With DFT (PBEsol), we obtain for the neutral Al vacancy (site 4 of 5) in NiAg₄Al₅ [No. 6] (calculated in a cell of 40 atoms) a density of electronic states g(E) within roughly 0.4 eV on either side of the Fermi level of 0.304 states/eV per atom.

Calculations on a Cu dopant on a Pt site in PtAg₃ [No. 221] (substituted fraction x = 1/8) with v2-sregTM yield a density of electronic states g(E) within roughly 0.4 eV on either side of the Fermi level of 0.285 states/eV per atom.

Calculations on Pd₃NiSi₃Ge [No. 6] with DFT (PBEsol) yield a density of electronic states g(E) within roughly 0.4 eV on either side of the Fermi level of 0.289 states/eV per atom and an alloy formation enthalpy from the Pm parent compounds Pd₃NiGe₄ and Pd₃NiSi₄ of 2.442 meV/atom.

Calculations on a neutral Ga interstitial in AgGa₇ [No. 225] (calculated in a cell of 32 atoms) with DFT-LDA yield a density of electronic states g(E) within roughly 0.4 eV on either side of the Fermi level of 0.385 states/eV per atom.

Calculations on a neutral In-on-Sb antisite (site 2 of 2) in In₄AsSb₃ [No. 2] (calculated in a cell of 32 atoms) with r2SCAN meta-GGA yield a density of electronic states g(E) within roughly 0.4 eV on either side of the Fermi level of 0.462 states/eV per atom.

Calculations on FeB-type YCu [Pnma] with HSEsol yield a density of electronic states g(E) within roughly 0.4 eV on either side of the Fermi level of 0.570 states/eV per atom.

Calculations on a neutral Al-on-Mo antisite (site 3 of 3) in NbMo₃Al₂C₂ [No. 156] (calculated in a cell of 32 atoms) with r2SCAN meta-GGA yield a density of electronic states g(E) within roughly 0.4 eV on either side of the Fermi level of 0.496 states/eV per atom.

With GFN1-xTB (tight binding), we obtain for NbW₂Se₆ [No. 8] a density of electronic states g(E) within roughly 0.4 eV on either side of the Fermi level of 0.497 states/eV per atom.

Calculations on a Sb dopant on a Bi site in Au₄In₇Bi [No. 215] (substituted fraction x = 1/4) with r2SCAN meta-GGA (remark: doubtful) yield a density of electronic states g(E) within roughly 0.4 eV on either side of the Fermi level of 0.290 states/eV per atom.

With DFT (PBEsol), we obtain for a Ga dopant on a Ni site (site 5 of 5) in MnFe₂Pt₂Ni₅ [No. 99] (doped with 10% gallium) a density of electronic states g(E) within roughly 0.4 eV on either side of the Fermi level of 1.107 states/eV per atom, a spin polarization near the Fermi level of -32.24 %, a net spin magnetisation per cell of 23.41 Bohr magnetons and a maximum atom-resolved spin moment of 3.166 Bohr magnetons.

Calculations on Au substituting for Pt in HfPtNi4 [F-43m] (1 in 4) with r2SCAN meta-GGA yield a density of electronic states g(E) within roughly 0.4 eV on either side of the Fermi level of 0.956 states/eV per atom.

Calculations on Cr₂Fe₄AlGa [No. 115] with DFT (PBEsol) (remark: doubtful) yield a density of electronic states g(E) within roughly 0.4 eV on either side of the Fermi level of 0.874 states/eV per atom, a spin polarization near the Fermi level of -19.11 %, a maximum atom-resolved spin moment of 2.234 Bohr magnetons and an alloy formation enthalpy from the F-43m parent compounds CrFe₂Al and CrFe₂Ga of 0.142 meV/atom.